{"formula": "Ti6NiAl", "sg": "Pm-3", "case": "(001) biaxial strain, ε = +1%", "xc": "r2SCAN+rVV10", "density of states within about 0.2 eV of the Fermi energy [states/eV per atom]": 1.256, "E(ε) − E(0) [meV/atom]": 1.936, "mean in-plane normal stress in the tension-positive convention [GPa]": 2.098}
{"formula": "Zr4Hg", "sg": "C2/m", "xc": "SOGGA", "density of states within about 0.2 eV of the Fermi energy [states/eV per atom]": 1.042}
{"formula": "Sr2Cu3GaSn4", "sg": "P-4m2", "case": "in the Sr2Ag3GaSn4 lattice", "xc": "r²SCAN", "remark": "doubtful", "density of states within about 0.2 eV of the Fermi energy [states/eV per atom]": 0.401}
{"formula": "FeAs", "sg": "I41md", "xc": "WC", "density of states within about 0.2 eV of the Fermi energy [states/eV per atom]": 0.919, "avg. Fermi velocity vF [10⁵ m/s]": 2.392, "spin polarisation of the electronic states near the Fermi level [%]": -41.29, "maximum spin magnetic moment on a single atom [μ_B]": 2.076, "expt.": "FeAs (MnP type, Pnma): ordered moment 0.51 μB (for Fe, double-helix order)"}
{"formula": "PbZn4Te5", "sg": "I4/mmm", "xc": "optPBE-vdW", "density of states within about 0.2 eV of the Fermi energy [states/eV per atom]": 0.443}
{"formula": "Nb4ZnC2As", "sg": "P-6m2", "case": "ε_biax = +1.5% in the (0001) plane, all other strains zero", "xc": "GGA-PBEsol", "density of states within about 0.2 eV of the Fermi energy [states/eV per atom]": 0.353, "E(ε) − E(0) [meV/atom]": 7.672, "mean in-plane normal stress in the tension-positive convention [GPa]": 6.212}
{"formula": "RuPt2AgIr4", "sg": "R-3m", "xc": "r²SCAN", "density of states within about 0.2 eV of the Fermi energy [states/eV per atom]": 0.885, "spin polarisation of the electronic states near the Fermi level [%]": 4.18, "maximum spin magnetic moment on a single atom [μ_B]": 1.712}
{"formula": "SrTaO3", "sg": "I4/mcm", "case": "+1.5% strain along the [110] axis, no transverse cell relaxation", "xc": "WC", "density of states within about 0.2 eV of the Fermi energy [states/eV per atom]": 0.244}
{"formula": "Fe2Pd3Ni3", "sg": "Pmmm", "case": "(001) biaxial strain, ε = -2%", "xc": "vdW-DF", "density of states within about 0.2 eV of the Fermi energy [states/eV per atom]": 0.786, "spin polarisation of the electronic states near the Fermi level [%]": -62.41, "maximum spin magnetic moment on a single atom [μ_B]": 3.101}
{"formula": "η-AuSn4", "sg": "Ccce", "case": "ε_biax = +2% in the (001) plane, all other strains zero", "xc": "GGA-PBEsol", "density of states within about 0.2 eV of the Fermi energy [states/eV per atom]": 0.474, "E(ε) − E(0) [meV/atom]": 8.290, "mean in-plane normal stress in the tension-positive convention [GPa]": 2.507}
{"formula": "PrRhNiSnSb", "sg": "P4/nmm", "xc": "WC", "density of states within about 0.2 eV of the Fermi energy [states/eV per atom]": 3.494, "spin polarisation of the electronic states near the Fermi level [%]": 82.88, "maximum spin magnetic moment on a single atom [μ_B]": 2.045}
{"formula": "U2BiN2", "sg": "I4/mmm", "case": "(001) biaxial strain, ε = +1.6%", "xc": "GGA-PBEsol", "density of states within about 0.2 eV of the Fermi energy [states/eV per atom]": 1.745, "spin polarisation of the electronic states near the Fermi level [%]": 97.34, "maximum spin magnetic moment on a single atom [μ_B]": 1.204, "E(ε) − E(0) [meV/atom]": 6.851, "mean in-plane normal stress in the tension-positive convention [GPa]": 3.529}
{"formula": "Ga5N4Sb", "sg": "R3m", "case": "(0001) biaxial strain, ε = +0.5%", "xc": "r2SCAN+rVV10", "density of states within about 0.2 eV of the Fermi energy [states/eV per atom]": 0.124, "E(ε) − E(0) [meV/atom]": 0.682, "mean in-plane normal stress in the tension-positive convention [GPa]": 1.645}
{"formula": "RuNi4", "sg": "Immm", "xc": "vdW-DF-C09", "remark": "doubtful: the average over energy may be far from the value at the Fermi level itself, and can even change the other way", "density of states within about 0.2 eV of the Fermi energy [states/eV per atom]": 1.613}
{"formula": "Sc3CoSn3Ge2", "sg": "P-62m", "xc": "HSE", "density of states within about 0.2 eV of the Fermi energy [states/eV per atom]": 0.648}
{"formula": "ZrCuAl", "sg": "Imma", "case": "in the TiCuAl lattice", "xc": "HSE12s", "density of states within about 0.2 eV of the Fermi energy [states/eV per atom]": 0.380, "spin polarisation of the electronic states near the Fermi level [%]": -1.51, "maximum spin magnetic moment on a single atom [μ_B]": 0.722}
{"formula": "CrCl3", "sg": "Pm-3m", "xc": "r2SCAN-L", "density of states within about 0.2 eV of the Fermi energy [states/eV per atom]": 1.450, "avg. Fermi velocity vF [10⁵ m/s]": 1.416, "spin polarisation of the electronic states near the Fermi level [%]": 98.77, "maximum spin magnetic moment on a single atom [μ_B]": 3.988, "expt.": "CrCl3 (hexagonal): ordered moment 2.7 μB (for Cr, neutron diffraction)"}
{"formula": "Pt3AgRu4", "sg": "P2/m", "xc": "GGA-PBEsol", "density of states within about 0.2 eV of the Fermi energy [states/eV per atom]": 1.101}
{"formula": "Ag5Al4", "sg": "Immm", "case": "+2.4% biaxial strain in the (010) plane", "xc": "HSE", "density of states within about 0.2 eV of the Fermi energy [states/eV per atom]": 0.293}
{"formula": "V3Cr3Ge2", "sg": "R32", "xc": "DFT-LDA", "density of states within about 0.2 eV of the Fermi energy [states/eV per atom]": 0.502}
{"formula": "Ta5Cr4", "sg": "I4/mmm", "case": "(110) biaxial strain, ε = -2%", "xc": "LAK", "density of states within about 0.2 eV of the Fermi energy [states/eV per atom]": 0.740}
{"formula": "Ti3Mo5", "sg": "Im-3m", "case": "in the V3Mo5 lattice", "xc": "r²SCAN", "density of states within about 0.2 eV of the Fermi energy [states/eV per atom]": 1.165, "GH [GPa]": 26.45, "Hill Young's modulus EH [GPa]": 76.72, "C11 [GPa]": 348.1, "C12 [GPa]": 211.2, "C44 [GPa]": 12.22}
{"formula": "MoCr5AlGa", "sg": "Pmm2", "case": "(001) biaxial strain, ε = -2.4%", "xc": "GAM", "density of states within about 0.2 eV of the Fermi energy [states/eV per atom]": 0.677}
{"formula": "Y2TiMoCSi2", "sg": "Cm", "xc": "vdW-DF-cx", "density of states within about 0.2 eV of the Fermi energy [states/eV per atom]": 0.660}